DFT results

[rev-vdW-DF2//r²SCAN+rVV10] α-cristobalite SiO2(101) slab with 4.9 single Si–OH groups per square nanometer of surface, reaction O-InMe2* + O → O-InMe(CH2)* + OH (hydrogen abstraction by a radical; following O-H* + InMe3 → O-InMe2* + CH4; the grafted In is bonded to one O and one OH of the surface), lateral cell size 1.63 nm² (remark: not checked against measurements): E_rxn (non-interacting reactants to non-interacting products) = -0.08 eV, reaction energy from isolated reactants to adsorbed products (before desorption) = -0.47 eV, desorption energy of the gas-phase product = 0.39 eV
[rev-vdW-DF2//r²SCAN+rVV10] amorphous Al2O3 with 7.2×10¹⁴ OH/cm², reaction [C6H6N]* + HfCl4 → Cl* + [C6H6N]HfCl3 at a full inhibitor layer of aniline (bound by aniline + OH* → C6H6N* + H2O; 4.5 per nm²), slab cell with a surface area of 1.11 nm² (remark: not checked against measurements; one patch of a glass that a learned potential made; the slab has a lower form): reaction energy to the fully separated products, referenced to the separated reactants = 0.61 eV
[rev-vdW-DF2 on r²SCAN+rVV10 geometries] P-doped silica glass (PSG, atomic P/Si = 1/8, Si32P4O74 supercell), reaction P-O + H2 → P-H + H-O of one molecule with one P-O bond, scission of a representative 1.59 Å bond, with 4 O around the attacked phosphorus and 2 P subtending 133° at the leaving oxygen (remark: the same calculation in r2SCAN+rVV10 missed its lab check on reaction energies; the glass is a bond-switching model): overall reaction energy from the free gas molecule and guest-free glass to the product (negative if downhill) = 0.62 eV
[rev-vdW-DF2] elementary step CH3CHO* + * → CH2CHO* + H* on Ru(0001) (remark: not checked against measurements): ΔE_rxn (species adsorbed separately) = -0.50 eV
[rev-vdW-DF2] SiH2Cl2* dissociation to SiH2Cl* + Cl* over Si-terminated HfSi(210) (lattice constants b < c < a) (remark: not checked against measurements): ΔE_rxn (species adsorbed separately) = -0.52 eV
[optB88-vdW//r²SCAN+rVV10] amorphous HfO2 with 6.7×10¹⁴ OH/cm², reaction BuPO3H2 → O2P(OH)Bu* + H* (by O-H scission; BuPO3H2 = butylphosphonic acid), slab cell with a surface area of 1.19 nm² (remark: not checked against measurements; one patch of a glass that a learned potential made): ΔE, separated reactants → adsorbed products = -2.25 eV
[r²SCAN+rVV10//rev-vdW-DF2] reaction SiH3SiHSiH3* → SiH3SiH* + SiH3* on Mo/Si-terminated tetragonal MoSi2(110) (remark: not checked against measurements; an adsorbate has partly split): ΔE_rxn (species adsorbed separately) = 0.11 eV
[RPBE//rev-vdW-DF2] elementary step C2H5* + * → C2H4* + H* on Rh(211) (remark: not checked against measurements): ΔE_rxn (species adsorbed separately) = -0.29 eV
[RPBE//rev-vdW-DF2] reaction Mo((CH3)3CN)2* + O* → Mo(CH3C(CH2)(CH3)N)((CH3)3CN)* + OH* on Mo(111) (remark: this method puts whole depositions too far uphill): ΔE_rxn (species adsorbed separately) = 0.36 eV
[rev-vdW-DF2] reaction Ta((CH3)3CN)(N(CH3)2)(NH)* → Ta((CH3)3CN)(N(CH3)2)* + NH* on N-terminated ε-TaN(10-11) (remark: this method puts whole depositions too far uphill): ΔE_rxn (species adsorbed separately) = 0.12 eV
[RPBE//rev-vdW-DF2] elementary step AlH3* + * → AlH2* + H* on W(110) (remark: this method puts whole depositions too far uphill): ΔE_rxn (species adsorbed separately) = -0.17 eV
[optB88-vdW//rev-vdW-DF2] the reaction chain-C6* → CCCCC* + C* on Si-terminated NiSi2(111), chain-C6: a chain of bare carbon atoms (remark: not checked against measurements; the surface itself rearranges): ΔE_rxn (species adsorbed separately) = 1.87 eV
[RPBE//r²SCAN+rVV10] Nb(110) bearing 7.3 terrace F per nm², etch step *NbO + *F → NbOF(g) (the Nb is an adatom, and takes F from the terrace), A = 1.23 nm² per surface cell (remark: not checked against measurements; its electronic state is in doubt): ΔE_r for forming the adsorbed products, before they desorb = -0.12 eV, reaction energy to the adsorbed product in its lowest form found = -0.42 eV
[optB88-vdW//r²SCAN+rVV10] clean Pt(111), reaction MoF6 → MoF5* + F*, slab cell with a surface area of 1.07 nm² (remark: not checked against measurements; its electronic state is in doubt): ΔE, separated reactants → adsorbed products = 0.35 eV
[RPBE//rev-vdW-DF2] the reaction NiCp(NO)* → Ni(NO)* + (Cp)* on Ni/Si-terminated NiSi(111) (remark: this method puts whole depositions too far uphill): ΔE_rxn (species adsorbed separately) = -0.55 eV
[RPBE//rev-vdW-DF2] the reaction Ni(CH2CHCH2)2* + H* → Ni(CH2CHCH2)* + CH3CHCH2* on Al/Ni-terminated NiAl(110) (remark: this method puts whole depositions too far uphill): ΔE_rxn (species adsorbed separately) = -1.04 eV
[optB88-vdW//r²SCAN+rVV10] clean Cu(111), reaction [C6H3N3]H* + RuO4 → [C6H3N3]ORuO2(OH)* at a full inhibitor layer of benzotriazole (bound by benzotriazole → C6H4N3* + ½ H2; 4.7 per nm²), slab cell with a surface area of 1.48 nm² (remark: not checked against measurements): ΔE, separated reactants → adsorbed products = -1.59 eV
[rev-vdW-DF2] CH2CH(CH)O(ads) → CH2CHO(ads) + CH(ads) on Ir(111) (remark: not checked against measurements): ΔE_rxn (species adsorbed separately) = -1.12 eV
[r²SCAN+rVV10//rev-vdW-DF2] splitting of chemisorbed Co(CO) into a cobalt adatom and adsorbed CO on CoSi(100) with a mixed cobalt/silicon termination (remark: this method puts whole depositions too far uphill; the energy of spin polarization is rev-vdW-DF2's; the slab's lower magnetic state isn't used): ΔE_rxn (species adsorbed separately) = 0.12 eV
[HSE06-D3(BJ)//r²SCAN+rVV10] H-terminated Si(111) with one H per top-layer Si atom, etch step (*Si)3SiH + F2(g) → (*Si)2SiHF + *SiF (F2 breaking the Si-Si back bond), A = 1.15 nm² per surface cell (remark: not checked against measurements): reaction energy from the separated reactants to the product = -6.26 eV
[r²SCAN+rVV10] clean (100) surface of TiN, reaction C4H9S* + H2 → BuSH + H* at a full inhibitor layer of butanethiol (bound by BuSH → C4H9S* + ½ H2; 5.6 per nm²), slab cell with a surface area of 1.78 nm² (remark: this method missed its lab check on layers' densities and losses): ΔE, separated reactants → adsorbed products = 0.53 eV, reaction energy to the fully separated products, referenced to the separated reactants = 1.44 eV, desorption energy of the gaseous by-product = 0.91 eV
[HSE06-D3(BJ)//r²SCAN+rVV10] amorphous WO3, OH coverage 4.1 nm⁻² (native WOx model), reaction O-H* + Ru(EtCp)2 → O-Ru(EtCp)* + EtCpH (Ru(EtCp)2 = bis(ethylcyclopentadienyl)ruthenium) at a full inhibitor layer of bis(dimethylamino)dimethylsilane (bound by SiMe2(NMe2)2 + 2 H* → SiC4H13N* + C2H7N; 2.0 per nm²), less one molecule per cell,, slab cell with a surface area of 1.46 nm² (remark: not checked against measurements; one patch of a glass that a learned potential made): ΔE, separated reactants → adsorbed products = 0.74 eV, reaction energy to the fully separated products, referenced to the separated reactants = 0.97 eV
[optB88-vdW//rev-vdW-DF2] *CH3NH → *CH3 + *NH on the Si-terminated (112) facet of tetragonal-phase WSi2 (remark: not checked against measurements): ΔE_rxn (species adsorbed separately) = -0.82 eV
[optB88-vdW//rev-vdW-DF2] *Co(CO)(NO) → *Co(CO) + *NO on the Si-terminated (111) facet of CoSi2 (remark: this method puts whole depositions too far uphill): ΔE_rxn (species adsorbed separately) = -0.09 eV